Relaxed structures from a DFT study of the reaction Bi (second layer) + Si (top layer) → Bi (top layer) + Si (second layer) (direct exchange between the top two layers; the two bonded atoms swap places directly, with no adatom or vacancy to help) on clean Si(001)-2×1, strained by +3.0% in its plane

They can include metastable forms and reference structures, such as a clean host or a free molecule. Learned potentials proposed many of the starting structures, and made any amorphous part.

A slab (BiH32Si111, net moment 3 μB), relaxed in r2SCAN+rVV10 with the first 64 atoms held:
144
Lattice="15.836 0 0 0 15.836 0 0 0 22.5" pbc="T T F"
H 1.98 0.826 6
H 5.939 0.826 6
H 9.898 0.826 6
H 13.857 0.826 6
H 1.98 3.134 6
H 5.939 3.134 6
H 9.898 3.134 6
H 13.857 3.134 6
H 1.98 4.785 6
H 5.939 4.785 6
H 9.898 4.785 6
H 13.857 4.785 6
H 1.98 7.093 6
H 5.939 7.093 6
H 9.898 7.093 6
H 13.857 7.093 6
H 1.98 8.743 6
H 5.939 8.743 6
H 9.898 8.743 6
H 13.857 8.743 6
H 1.98 11.052 6
H 5.939 11.052 6
H 9.898 11.052 6
H 13.857 11.052 6
H 1.98 12.703 6
H 5.939 12.703 6
H 9.898 12.703 6
H 13.857 12.703 6
H 1.98 15.011 6
H 5.939 15.011 6
H 9.898 15.011 6
H 13.857 15.011 6
Si 1.98 1.98 6.943
Si 5.939 1.98 6.943
Si 9.898 1.98 6.943
Si 13.857 1.98 6.943
Si 1.98 5.939 6.943
Si 5.939 5.939 6.943
Si 9.898 5.939 6.943
Si 13.857 5.939 6.943
Si 1.98 9.898 6.943
Si 5.939 9.898 6.943
Si 9.898 9.898 6.943
Si 13.857 9.898 6.943
Si 1.98 13.857 6.943
Si 5.939 13.857 6.943
Si 9.898 13.857 6.943
Si 13.857 13.857 6.943
Si 0 1.98 8.273
Si 3.959 1.98 8.273
Si 7.918 1.98 8.273
Si 11.877 1.98 8.273
Si 0 5.939 8.273
Si 3.959 5.939 8.273
Si 7.918 5.939 8.273
Si 11.877 5.939 8.273
Si 0 9.898 8.273
Si 3.959 9.898 8.273
Si 7.918 9.898 8.273
Si 11.877 9.898 8.273
Si 0 13.857 8.273
Si 3.959 13.857 8.273
Si 7.918 13.857 8.273
Si 11.877 13.857 8.273
Si 7.912 0.003 9.605
Si 11.929 0.002 9.593
Si 3.962 3.952 9.593
Si 7.874 3.964 9.605
Si 11.897 3.957 9.602
Si 15.779 3.957 9.594
Si 3.986 7.929 9.594
Si 7.902 7.914 9.605
Si 11.914 7.914 9.602
Si 15.809 7.922 9.601
Si 3.981 11.877 9.603
Si 7.87 11.876 9.598
Si 11.895 11.877 9.597
Si 15.795 11.878 9.595
Si 4.016 15.834 9.607
Si 15.832 15.832 9.601
Si 9.933 0.008 10.839
Si 1.945 3.951 10.826
Si 9.884 3.951 10.844
Si 1.985 7.926 10.845
Si 1.963 11.878 10.834
Si 9.876 11.884 10.828
Si 2.011 15.833 10.849
Si 9.913 7.923 10.86
Si 5.975 0.011 11.033
Si 13.885 0.002 11.005
Si 5.903 3.931 11.01
Si 13.837 3.955 11.028
Si 5.944 7.947 11.002
Si 13.864 7.904 11.023
Si 5.924 11.883 11.03
Si 13.844 11.881 11.011
Si 1.988 1.982 12.122
Si 9.929 1.98 12.134
Si 1.921 5.934 12.097
Si 9.983 5.926 12.111
Si 1.994 9.916 12.131
Si 9.913 9.915 12.125
Si 2.004 13.839 12.132
Si 9.908 13.86 12.11
Si 5.72 5.947 12.296
Si 5.963 1.981 12.44
Si 13.879 1.967 12.393
Si 13.85 5.928 12.419
Si 5.954 9.903 12.416
Si 13.838 9.898 12.373
Si 5.968 13.867 12.408
Si 13.837 13.864 12.38
Si 3.848 1.891 13.628
Si 11.806 1.861 13.609
Si 8.088 2.024 13.646
Si 0.126 2.08 13.618
Si 0.1 5.826 13.625
Si 3.739 6.034 13.61
Si 3.86 9.796 13.621
Si 11.779 9.823 13.623
Si 0.08 9.902 13.59
Si 8.052 10.099 13.635
Si 8.059 13.765 13.62
Si 0.087 13.854 13.586
Si 3.876 13.958 13.617
Si 11.764 13.95 13.614
Si 11.774 6.001 13.656
Bi 7.935 5.825 13.875
Si 1.032 0.032 14.311
Si 2.922 3.942 14.301
Si 1.009 7.881 14.312
Si 10.887 11.889 14.3
Si 8.973 15.803 14.273
Si 10.958 3.895 14.358
Si 9.096 8.166 14.361
Si 3.158 11.879 14.393
Si 0.819 11.879 14.657
Si 3.259 0 14.979
Si 0.704 3.952 14.991
Si 3.235 7.92 14.996
Si 11.298 7.946 15.038
Si 8.66 11.932 15.028
Si 11.192 15.826 14.991
Si 8.799 3.631 15.316

A slab (BiH32Si111, net moment 3 μB), relaxed in r2SCAN+rVV10 with the first 64 atoms held:
144
Lattice="15.836 0 0 0 15.836 0 0 0 22.5" pbc="T T F"
H 1.98 0.826 6
H 5.939 0.826 6
H 9.898 0.826 6
H 13.857 0.826 6
H 1.98 3.134 6
H 5.939 3.134 6
H 9.898 3.134 6
H 13.857 3.134 6
H 1.98 4.785 6
H 5.939 4.785 6
H 9.898 4.785 6
H 13.857 4.785 6
H 1.98 7.093 6
H 5.939 7.093 6
H 9.898 7.093 6
H 13.857 7.093 6
H 1.98 8.743 6
H 5.939 8.743 6
H 9.898 8.743 6
H 13.857 8.743 6
H 1.98 11.052 6
H 5.939 11.052 6
H 9.898 11.052 6
H 13.857 11.052 6
H 1.98 12.703 6
H 5.939 12.703 6
H 9.898 12.703 6
H 13.857 12.703 6
H 1.98 15.011 6
H 5.939 15.011 6
H 9.898 15.011 6
H 13.857 15.011 6
Si 1.98 1.98 6.943
Si 5.939 1.98 6.943
Si 9.898 1.98 6.943
Si 13.857 1.98 6.943
Si 1.98 5.939 6.943
Si 5.939 5.939 6.943
Si 9.898 5.939 6.943
Si 13.857 5.939 6.943
Si 1.98 9.898 6.943
Si 5.939 9.898 6.943
Si 9.898 9.898 6.943
Si 13.857 9.898 6.943
Si 1.98 13.857 6.943
Si 5.939 13.857 6.943
Si 9.898 13.857 6.943
Si 13.857 13.857 6.943
Si 0 1.98 8.273
Si 3.959 1.98 8.273
Si 7.918 1.98 8.273
Si 11.877 1.98 8.273
Si 0 5.939 8.273
Si 3.959 5.939 8.273
Si 7.918 5.939 8.273
Si 11.877 5.939 8.273
Si 0 9.898 8.273
Si 3.959 9.898 8.273
Si 7.918 9.898 8.273
Si 11.877 9.898 8.273
Si 0 13.857 8.273
Si 3.959 13.857 8.273
Si 7.918 13.857 8.273
Si 11.877 13.857 8.273
Si 3.982 0.001 9.603
Si 7.87 0.001 9.597
Si 11.895 0 9.597
Si 15.795 -0.001 9.595
Si 3.987 3.949 9.594
Si 7.902 3.963 9.605
Si 11.913 3.962 9.602
Si 15.809 3.955 9.602
Si 3.961 7.924 9.594
Si 7.874 7.914 9.605
Si 11.896 7.919 9.602
Si 15.78 7.92 9.594
Si 4.017 11.879 9.607
Si 7.912 11.874 9.604
Si 11.929 11.875 9.593
Si 15.832 11.882 9.601
Si 1.963 -0.001 10.834
Si 1.985 3.951 10.845
Si 1.945 7.926 10.828
Si 9.883 7.925 10.844
Si 2.012 11.881 10.849
Si 9.933 11.869 10.839
Si 9.877 15.829 10.827
Si 9.912 3.954 10.86
Si 5.944 3.93 11.001
Si 13.864 3.972 11.023
Si 5.903 7.945 11.01
Si 13.837 7.923 11.027
Si 5.976 11.866 11.032
Si 13.885 11.876 11.005
Si 5.924 15.83 11.03
Si 13.844 15.831 11.011
Si 1.994 1.961 12.131
Si 9.913 1.962 12.124
Si 1.921 5.944 12.1
Si 9.981 5.95 12.112
Si 1.988 9.897 12.122
Si 9.928 9.896 12.133
Si 2.004 13.874 12.132
Si 9.908 13.854 12.11
Si 5.723 5.929 12.295
Si 5.955 1.975 12.416
Si 13.838 1.978 12.374
Si 13.847 5.949 12.417
Si 5.964 9.896 12.44
Si 13.877 9.911 12.392
Si 5.968 13.846 12.407
Si 13.837 13.85 12.381
Si 8.053 1.777 13.634
Si 0.08 1.972 13.589
Si 3.861 2.082 13.62
Si 11.779 2.054 13.623
Si 3.742 5.841 13.61
Si 0.096 6.045 13.624
Si 0.124 9.801 13.615
Si 8.088 9.852 13.647
Si 3.849 9.988 13.627
Si 11.805 10.018 13.609
Si 3.878 13.755 13.616
Si 11.764 13.764 13.615
Si 0.088 13.86 13.587
Si 8.059 13.947 13.619
Si 11.773 5.877 13.656
Bi 7.935 6.049 13.878
Si 1.009 3.992 14.31
Si 2.927 7.933 14.297
Si 1.033 11.846 14.311
Si 8.972 11.91 14.273
Si 10.884 15.825 14.302
Si 9.1 3.709 14.36
Si 10.959 7.984 14.359
Si 3.161 15.833 14.393
Si 0.822 15.834 14.659
Si 11.302 3.932 15.039
Si 3.236 3.957 14.996
Si 0.708 7.924 14.975
Si 3.26 11.877 14.981
Si 11.191 11.888 14.991
Si 8.657 15.78 15.029
Si 8.799 8.245 15.316

A slab (BiH32Si111, net moment 1 μB), relaxed in r2SCAN+rVV10 with the first 64 atoms held:
144
Lattice="15.836 0 0 0 15.836 0 0 0 22.5" pbc="T T F"
H 1.98 0.826 6
H 5.939 0.826 6
H 9.898 0.826 6
H 13.857 0.826 6
H 1.98 3.134 6
H 5.939 3.134 6
H 9.898 3.134 6
H 13.857 3.134 6
H 1.98 4.785 6
H 5.939 4.785 6
H 9.898 4.785 6
H 13.857 4.785 6
H 1.98 7.093 6
H 5.939 7.093 6
H 9.898 7.093 6
H 13.857 7.093 6
H 1.98 8.743 6
H 5.939 8.743 6
H 9.898 8.743 6
H 13.857 8.743 6
H 1.98 11.052 6
H 5.939 11.052 6
H 9.898 11.052 6
H 13.857 11.052 6
H 1.98 12.703 6
H 5.939 12.703 6
H 9.898 12.703 6
H 13.857 12.703 6
H 1.98 15.011 6
H 5.939 15.011 6
H 9.898 15.011 6
H 13.857 15.011 6
Si 1.98 1.98 6.943
Si 5.939 1.98 6.943
Si 9.898 1.98 6.943
Si 13.857 1.98 6.943
Si 1.98 5.939 6.943
Si 5.939 5.939 6.943
Si 9.898 5.939 6.943
Si 13.857 5.939 6.943
Si 1.98 9.898 6.943
Si 5.939 9.898 6.943
Si 9.898 9.898 6.943
Si 13.857 9.898 6.943
Si 1.98 13.857 6.943
Si 5.939 13.857 6.943
Si 9.898 13.857 6.943
Si 13.857 13.857 6.943
Si 0 1.98 8.273
Si 3.959 1.98 8.273
Si 7.918 1.98 8.273
Si 11.877 1.98 8.273
Si 0 5.939 8.273
Si 3.959 5.939 8.273
Si 7.918 5.939 8.273
Si 11.877 5.939 8.273
Si 0 9.898 8.273
Si 3.959 9.898 8.273
Si 7.918 9.898 8.273
Si 11.877 9.898 8.273
Si 0 13.857 8.273
Si 3.959 13.857 8.273
Si 7.918 13.857 8.273
Si 11.877 13.857 8.273
Si 3.999 0 9.594
Si 7.899 0.001 9.594
Si 11.924 0.002 9.596
Si 15.816 0.002 9.602
Si 3.976 3.958 9.602
Si 7.881 3.963 9.606
Si 11.892 3.961 9.606
Si 15.782 3.957 9.592
Si 4.003 7.918 9.598
Si 7.894 7.917 9.595
Si 11.916 7.916 9.602
Si 15.817 7.916 9.601
Si 3.98 11.878 9.601
Si 7.881 11.873 9.608
Si 11.894 11.875 9.604
Si 15.798 11.879 9.597
Si 1.998 0.01 10.836
Si 9.915 0.002 10.822
Si 1.949 3.958 10.821
Si 1.999 7.908 10.837
Si 9.903 7.916 10.832
Si 1.966 11.878 10.838
Si 9.885 3.982 10.856
Si 9.887 11.853 10.856
Si 5.952 0.004 11.006
Si 13.873 0.01 11.026
Si 5.924 3.959 11.022
Si 13.841 3.952 11.022
Si 5.953 7.914 11.018
Si 13.872 7.908 11.021
Si 5.924 11.877 11.028
Si 13.848 11.884 11.016
Si 1.974 1.988 12.113
Si 9.925 1.981 12.108
Si 1.976 5.929 12.11
Si 9.896 5.965 12.14
Si 2.001 9.898 12.117
Si 9.896 9.869 12.137
Si 1.999 13.858 12.117
Si 9.926 13.856 12.105
Si 5.922 1.973 12.394
Si 13.86 1.983 12.421
Si 5.93 5.934 12.404
Si 13.876 5.927 12.404
Si 5.936 9.89 12.402
Si 13.855 9.897 12.381
Si 5.929 13.874 12.393
Si 13.839 13.866 12.399
Si 3.833 1.898 13.618
Si 11.755 1.91 13.619
Si 8.025 1.991 13.587
Si 0.122 2.1 13.634
Si 0.128 5.814 13.633
Si 8.028 5.924 13.595
Si 3.836 6.015 13.614
Si 11.78 5.959 13.603
Si 3.849 9.793 13.614
Si 0.109 9.909 13.585
Si 8.032 9.909 13.594
Si 11.775 9.872 13.604
Si 0.105 13.849 13.585
Si 8.029 13.849 13.584
Si 11.749 13.931 13.619
Si 3.846 13.966 13.617
Si 9.002 0.003 14.333
Si 1.034 0.052 14.311
Si 2.941 3.958 14.321
Si 1.033 7.866 14.309
Si 3.154 11.878 14.435
Si 11.079 3.946 14.605
Si 8.774 3.952 14.615
Si 0.865 11.88 14.635
Si 8.777 11.885 14.609
Si 11.083 11.89 14.603
Si 11.234 7.915 14.805
Si 3.254 0.016 14.968
Si 11.219 0.003 14.951
Si 0.714 3.957 15.029
Si 3.255 7.902 14.959
Bi 8.533 7.917 15.365

A slab (BiH32Si111, net moment 1 μB), relaxed in r2SCAN+rVV10 with the first 64 atoms held:
144
Lattice="15.836 0 0 0 15.836 0 0 0 22.5" pbc="T T F"
H 1.98 0.826 6
H 5.939 0.826 6
H 9.898 0.826 6
H 13.857 0.826 6
H 1.98 3.134 6
H 5.939 3.134 6
H 9.898 3.134 6
H 13.857 3.134 6
H 1.98 4.785 6
H 5.939 4.785 6
H 9.898 4.785 6
H 13.857 4.785 6
H 1.98 7.093 6
H 5.939 7.093 6
H 9.898 7.093 6
H 13.857 7.093 6
H 1.98 8.743 6
H 5.939 8.743 6
H 9.898 8.743 6
H 13.857 8.743 6
H 1.98 11.052 6
H 5.939 11.052 6
H 9.898 11.052 6
H 13.857 11.052 6
H 1.98 12.703 6
H 5.939 12.703 6
H 9.898 12.703 6
H 13.857 12.703 6
H 1.98 15.011 6
H 5.939 15.011 6
H 9.898 15.011 6
H 13.857 15.011 6
Si 1.98 1.98 6.943
Si 5.939 1.98 6.943
Si 9.898 1.98 6.943
Si 13.857 1.98 6.943
Si 1.98 5.939 6.943
Si 5.939 5.939 6.943
Si 9.898 5.939 6.943
Si 13.857 5.939 6.943
Si 1.98 9.898 6.943
Si 5.939 9.898 6.943
Si 9.898 9.898 6.943
Si 13.857 9.898 6.943
Si 1.98 13.857 6.943
Si 5.939 13.857 6.943
Si 9.898 13.857 6.943
Si 13.857 13.857 6.943
Si 0 1.98 8.273
Si 3.959 1.98 8.273
Si 7.918 1.98 8.273
Si 11.877 1.98 8.273
Si 0 5.939 8.273
Si 3.959 5.939 8.273
Si 7.918 5.939 8.273
Si 11.877 5.939 8.273
Si 0 9.898 8.273
Si 3.959 9.898 8.273
Si 7.918 9.898 8.273
Si 11.877 9.898 8.273
Si 0 13.857 8.273
Si 3.959 13.857 8.273
Si 7.918 13.857 8.273
Si 11.877 13.857 8.273
Si 4.018 0.001 9.605
Si 7.912 0.003 9.606
Si 11.931 0.002 9.596
Si 15.831 0 9.597
Si 3.961 3.953 9.594
Si 7.874 3.964 9.605
Si 11.896 3.958 9.602
Si 15.774 3.957 9.591
Si 3.99 7.925 9.591
Si 7.902 7.914 9.606
Si 11.916 7.915 9.605
Si 15.808 7.918 9.598
Si 3.98 11.876 9.603
Si 7.868 11.876 9.601
Si 11.896 11.877 9.599
Si 15.799 11.878 9.596
Si 2.011 0.007 10.838
Si 9.934 0.007 10.839
Si 1.938 3.952 10.82
Si 9.883 3.952 10.845
Si 1.986 7.914 10.832
Si 1.966 11.877 10.838
Si 9.877 11.884 10.829
Si 9.914 7.924 10.861
Si 5.974 0.01 11.035
Si 13.889 0.001 11.01
Si 5.903 3.932 11.011
Si 13.835 3.955 11.029
Si 5.943 7.948 11.004
Si 13.868 7.904 11.027
Si 5.92 11.883 11.035
Si 13.847 11.881 11.012
Si 1.983 1.984 12.116
Si 9.928 1.98 12.133
Si 1.918 5.93 12.092
Si 9.983 5.927 12.11
Si 2 9.899 12.118
Si 9.914 9.915 12.128
Si 2.008 13.854 12.121
Si 9.909 13.859 12.112
Si 5.724 5.947 12.297
Si 5.965 1.982 12.44
Si 13.88 1.969 12.397
Si 13.851 5.927 12.422
Si 5.948 9.9 12.424
Si 13.847 9.9 12.379
Si 5.961 13.868 12.415
Si 13.846 13.861 12.386
Si 3.847 1.901 13.625
Si 11.806 1.861 13.61
Si 8.089 2.023 13.648
Si 0.126 2.094 13.628
Si 0.099 5.815 13.635
Si 3.739 6.026 13.608
Si 3.845 9.79 13.622
Si 11.784 9.824 13.624
Si 0.101 9.909 13.581
Si 8.051 10.1 13.635
Si 0.107 13.845 13.58
Si 8.058 13.764 13.621
Si 11.768 13.948 13.614
Si 3.862 13.958 13.617
Si 11.773 6.001 13.657
Bi 7.937 5.826 13.877
Si 1.034 0.046 14.311
Si 2.907 3.944 14.314
Si 1.019 7.867 14.309
Si 10.885 11.889 14.303
Si 8.97 15.8 14.277
Si 10.958 3.895 14.361
Si 9.096 8.169 14.367
Si 3.15 11.877 14.434
Si 0.86 11.877 14.634
Si 3.254 0.011 14.956
Si 0.687 3.953 15.028
Si 3.236 7.909 14.984
Si 11.3 7.946 15.037
Si 8.658 11.932 15.031
Si 11.192 15.825 14.989
Si 8.799 3.631 15.317

A slab (BiH32Si111, net moment 1 μB), relaxed in r2SCAN+rVV10 with the first 64 atoms held:
144
Lattice="15.836 0 0 0 15.836 0 0 0 22.5" pbc="T T F"
H 1.98 0.826 6
H 5.939 0.826 6
H 9.898 0.826 6
H 13.857 0.826 6
H 1.98 3.134 6
H 5.939 3.134 6
H 9.898 3.134 6
H 13.857 3.134 6
H 1.98 4.785 6
H 5.939 4.785 6
H 9.898 4.785 6
H 13.857 4.785 6
H 1.98 7.093 6
H 5.939 7.093 6
H 9.898 7.093 6
H 13.857 7.093 6
H 1.98 8.743 6
H 5.939 8.743 6
H 9.898 8.743 6
H 13.857 8.743 6
H 1.98 11.052 6
H 5.939 11.052 6
H 9.898 11.052 6
H 13.857 11.052 6
H 1.98 12.703 6
H 5.939 12.703 6
H 9.898 12.703 6
H 13.857 12.703 6
H 1.98 15.011 6
H 5.939 15.011 6
H 9.898 15.011 6
H 13.857 15.011 6
Si 1.98 1.98 6.943
Si 5.939 1.98 6.943
Si 9.898 1.98 6.943
Si 13.857 1.98 6.943
Si 1.98 5.939 6.943
Si 5.939 5.939 6.943
Si 9.898 5.939 6.943
Si 13.857 5.939 6.943
Si 1.98 9.898 6.943
Si 5.939 9.898 6.943
Si 9.898 9.898 6.943
Si 13.857 9.898 6.943
Si 1.98 13.857 6.943
Si 5.939 13.857 6.943
Si 9.898 13.857 6.943
Si 13.857 13.857 6.943
Si 0 1.98 8.273
Si 3.959 1.98 8.273
Si 7.918 1.98 8.273
Si 11.877 1.98 8.273
Si 0 5.939 8.273
Si 3.959 5.939 8.273
Si 7.918 5.939 8.273
Si 11.877 5.939 8.273
Si 0 9.898 8.273
Si 3.959 9.898 8.273
Si 7.918 9.898 8.273
Si 11.877 9.898 8.273
Si 0 13.857 8.273
Si 3.959 13.857 8.273
Si 7.918 13.857 8.273
Si 11.877 13.857 8.273
Si 7.905 0.001 9.605
Si 11.92 0.005 9.603
Si 15.822 0 9.6
Si 3.977 3.96 9.601
Si 7.873 3.959 9.6
Si 11.899 3.96 9.6
Si 15.782 3.959 9.594
Si 4.004 7.922 9.598
Si 7.905 7.916 9.605
Si 11.919 7.914 9.604
Si 15.821 7.919 9.601
Si 3.977 11.876 9.599
Si 7.858 11.877 9.595
Si 11.893 11.878 9.598
Si 15.795 11.877 9.602
Si 4.006 15.832 9.597
Si 2.003 0.007 10.837
Si 1.951 3.96 10.821
Si 9.883 3.957 10.83
Si 2.002 7.912 10.835
Si 1.963 11.878 10.839
Si 9.866 11.875 10.814
Si 9.919 0.01 10.854
Si 9.92 7.905 10.855
Si 13.877 0.007 11.018
Si 5.922 3.958 11.025
Si 13.84 3.959 11.028
Si 5.957 7.925 11.017
Si 13.876 7.913 11.019
Si 5.913 11.877 11.03
Si 13.839 11.878 11.021
Si 5.958 15.828 11.018
Si 1.975 1.988 12.109
Si 9.913 2.003 12.133
Si 1.978 5.932 12.108
Si 9.913 5.912 12.133
Si 1.998 9.899 12.119
Si 9.891 9.905 12.108
Si 9.892 13.846 12.108
Si 2.002 13.856 12.121
Si 5.922 1.968 12.393
Si 13.869 1.979 12.407
Si 5.923 5.948 12.393
Si 13.869 5.939 12.405
Si 5.948 9.897 12.412
Si 13.838 9.894 12.392
Si 5.95 13.856 12.412
Si 13.839 13.863 12.393
Si 3.833 1.898 13.615
Si 11.77 1.914 13.607
Si 8.023 1.957 13.58
Si 0.125 2.099 13.626
Si 0.127 5.821 13.623
Si 3.835 6.021 13.615
Si 8.023 5.957 13.579
Si 11.773 6.012 13.606
Si 3.851 9.799 13.614
Si 11.748 9.814 13.617
Si 0.101 9.909 13.583
Si 8.042 10.028 13.628
Si 8.043 13.721 13.627
Si 0.103 13.846 13.586
Si 11.751 13.939 13.615
Si 3.854 13.956 13.617
Si 1.027 0.047 14.316
Si 2.943 3.961 14.318
Si 1.031 7.872 14.311
Si 8.941 7.982 14.292
Si 10.857 11.878 14.327
Si 8.939 15.77 14.293
Si 3.15 11.878 14.446
Si 11.225 3.964 14.625
Si 0.856 11.877 14.641
Si 11.158 0.006 14.927
Si 11.16 7.914 14.934
Si 3.25 0.011 14.954
Si 0.715 3.961 15.014
Si 3.251 7.909 14.955
Si 8.629 11.876 15.022
Bi 8.597 3.957 15.346
